Simulation summary

Within RPBE on rescaled r2SCAN geometries, a self-supporting film (orientation (111), thickness 0.71 nm) of silver in Fm-3m (3 atomic layers, 300 K, current along [1-21]) (remark: not checked against measurements) is found to have a ballistic-limit G/W (chemical potential shift Δμ = -0.2 eV) of 7.82 G₀/nm, a ballistic-limit G/W (chemical potential shift Δμ = -0.1 eV) of 8.00 G₀/nm, a ballistic-limit G/W (chemical potential shift Δμ = +0.1 eV) of 8.20 G₀/nm and a ballistic-limit G/W (chemical potential shift Δμ = +0.2 eV) of 8.41 G₀/nm.
Within r2SCAN, an In atom (bonded to 5 O; to 6 O without the defect; 2.53 Å from the defect) at an O vacancy holding one H (charge +1; as H on metal; the missing O was bonded to 4 In; nearest metals In at 2.1 Å, In at 2.1 Å, In at 2.4 Å, In at 2.5 Å and In at 3.6 Å) in non-crystalline In-Zn oxide of metal composition In:Zn = 1:1 (remark: such values missed their lab check, which had only other elements; a learned potential made the glass) is found to have a C_Q(¹¹⁵In) of -238 MHz and a η (EFG) of 0.78.
An H atom (of a hydroxyl; nearest O at 1.003 and 1.62 Å; its O has Zn at 2.13 Å (which has 5 O), In at 2.20 Å (6 O), In at 2.28 Å (5 O)) at interstitial H (charge +1; as a hydroxyl; nearest metals Zn at 2.4 Å, In at 2.6 Å, Ga at 2.6 Å, In at 2.7 Å and In at 2.8 Å) in amorphous phase of In-Ga-Zn-O with 10:1:1 cation stoichiometry was studied in LAK on r2SCAN geometries (remark: such values missed their lab check, which had only other elements; a learned potential made the glass), where its quadrupolar coupling C_Q(²H) equals 0.180 MHz and its η (EFG) equals 0.04.
The reaction Al(acac)3* → Al vacancy + Al(acac)3(g) at a top Al atom (originally bonded to 5 F) on amorphous AlF3 (1.39 nm² cell) was studied in ωB97M-V//r2SCAN+rVV10 (remark: not checked against measurements; a state may be metastable; crowded by its periodic images; one site of one small amorphous model), where its energy required for desorption of the etch product equals 3.46 eV.
The reaction N-H* + SiH2(NEt2)2 → N-SiH2(NEt2)* + HNEt2 (first ligand exchange) on β-Si3N4(0001) surface with 6.0 NH2/nm² and 6.0 NH/nm² (1.50 nm² cell) was studied in r2SCAN+rVV10 (remark: not checked against measurements), where its pre-reaction adsorption energy, negative when bound equals -0.66 eV, its reaction energy from separated reactants to separated products equals -0.46 eV, its reaction energy at the most stable site found, from separated reactants to separated products equals -0.53 eV, its reaction energy from separated reactants to adsorbed products, before desorption equals -0.80 eV and its desorption energy of the gaseous product equals 0.33 eV.
Within LAK on r2SCAN geometries, an O atom (bonded to 3 In; 3.31 Å from the defect) at interstitial H (charge -1; as a hydroxyl; nearest metals Ga at 2.5 Å, In at 2.8 Å, Zn at 2.8 Å, Zn at 3.2 Å and Ga at 3.3 Å) in amorphous phase of In-Ga-Zn-O with 3:1:2 cation stoichiometry (remark: such values missed their lab check; a learned potential made the glass; it may ionize in a larger cell; metals trap two of the electrons, and in HSE06 such forms are almost never as stable as charge +1) is found to have a ¹⁷O quadrupole coupling constant (C_Q) of 3.83 MHz.
a two-atom system of uncharged P and Sr in free space (lowest electronic state found, relative to the separate atoms) was studied in scalar-relativistic Hartree-Fock (remark: not checked against measurements), where its interatomic potential energy U(r) at r = 1.1 Å equals 83.96 eV, its interatomic potential energy U(r) at r = 1.2 Å equals 56.22 eV, its interatomic potential energy U(r) at r = 1.3 Å equals 37.96 eV, its interatomic potential energy U(r) at r = 1.4 Å equals 26.04 eV, its interatomic potential energy U(r) at r = 1.5 Å equals 18.23 eV and its interatomic potential energy U(r) at r = 1.6 Å equals 13.05 eV.
The etch step (*O)3SiBr + H2O(g) → (*O)3Si(OH) + HBr(g) (H2O replacing Br) on (101)-oriented α-cristobalite SiO2 with 4.9 single surface silanol groups per square nanometer (1.63 nm² cell) was studied in HSE06-D3(BJ)//r2SCAN+rVV10, where its calculated Eg of the thin slab before reaction, surface states included equals 7.19 eV, its slab HOMO energy vs. vacuum before the reaction step equals -8.63 eV, its slab LUMO energy vs. vacuum before the reaction step equals -1.44 eV, its calculated thin-slab band gap including surface states at the transition state equals 6.02 eV, its calculated thin-slab band gap including surface states after the reaction step and removal of any gaseous product equals 7.76 eV and its position of the slab's highest occupied electronic level after the step and loss of any gaseous product (vacuum level set to zero) equals -9.21 eV.
Within r2SCAN+rVV10, Pt2 cluster adsorbed on clean GaN(10-10) (unreacted with the surface) (remark: this method missed its lab check) is found to have an energy of the heaped or upright form less the flat-lying form of 1.77 eV.
Within r2SCAN+rVV10//rev-vdW-DF2, the reaction Rh(acac)(CO)2* → Rh(CO)2* + acac* on Rh(111) precovered with 5.1 H per nm² (1.57 nm² cell, acac: acetylacetonate) (remark: the same calculation in rev-vdW-DF2 missed its lab check on clean surfaces' barriers; DFT didn't follow the whole path; the slab's lower magnetic state isn't used) is found to have an activation barrier relative to the adsorbed reactant of 1.02 eV, a transition-state energy referenced to the vapor-phase reactant of -2.80 eV and an ETS(covered) − ETS(clean), both relative to the gas phase of 0.20 eV.
Within PBEsol ΔSCF on r2SCAN+rVV10 geometries, a Si atom (bonded to N and 3 C) of intact adsorbed trimethyl(pyrrolidino)silane on TiN(100) (clean surface) (coverage 0.86 per nm²) (remark: not checked against measurements; the hole is probably overscreened in this small cell) is found to have a core-level Si 2p3/2 binding-energy shift (relative to Si bonded to N and 3 C in gaseous SiMe3(NC4H8), after adding the adsorbate-free surface's work function) of -0.52 eV.
Within transition-state theory on r2SCAN+rVV10, the reaction SiHCl2* → SiCl2* + H* (decomposition of an adsorbed fragment; the group's H moves to a surface Ge atom that is two bonds from its site, and its Si atom bonds to a surface Ge atom that is three or more bonds from its site) at the two atoms of one dimer (Ge-SiHCl2 and Ge-H) on Ge-terminated Si(001)-(2×1), clean apart from the reaction site, with Ge as the top atomic layer (2.36 nm² cell) (remark: this method missed its lab check on barriers; a bare dimer is flat rather than buckled in some state; a lower path may exist; a spin crossing wasn't calculated; its electronic state is in doubt) is found to have a base-10 logarithm of the barrier-crossing rate constant in s⁻¹ at 400 °C of 0.7, a base-10 logarithm of the barrier-crossing rate constant in s⁻¹ at 600 °C of 3.5, a base-10 logarithm of the barrier-crossing rate constant in s⁻¹ at 800 °C of 5.2 and a base-10 logarithm of the barrier-crossing rate constant in s⁻¹ at 1000 °C of 6.4.
Within ωB97M-V/SMD//B3LYP-D4 with no outer waters, [Y(H2O)8]³⁺(aq) + Cl⁻(aq) ⇌ [YCl(H2O)7]²⁺(aq) + H2O (remark: this method missed its lab check; the method's mean absolute error on like measurements is 8.1 log units) is found to have a log₁₀ K_bind (25 °C) of 5.7 and a ΔrG° at 25 °C of -32.7 kJ mol⁻¹.
Li on Zn's site in ZnInGaO4 in R3m (ordered model, charge -1) was studied in r2SCAN, where its diagonal element of the isotropic on-site force-constant matrix of Li equals 4.2 eV/Å².
gaseous Rh(C5Me5)(CO)2⁻ (doublet, anion of: dicarbonyl(pentamethylcyclopentadienyl)rhodium) was studied in ωB97X-D3(BJ), where its shortest centre–ligand Rh–C bond distance equals 1.834 Å, its longest Rh–C distance from the central atom to a ligand equals 2.547 Å, its θ_C-Rh-C equals 96 deg, its smallest C-Rh-C5Me5 angle equals 130 degrees and its largest C-Rh-C5Me5 angle equals 135 degrees.
Within r2SCAN, interstitial H in amorphous In-Ga oxide (In:Ga = 1:1) (charge +1, as a hydroxyl whose O is bonded to Ga at 1.94 Å, In at 2.22 Å, with the next O 2.43 Å from H) (remark: a learned potential made the glass; this method's wavenumbers just missed their lab check) is found to have a harmonic ν(O-H) of 3709 1/cm, an O–H bond length of 0.968 Å and a Bader charge of H of 0.58 e.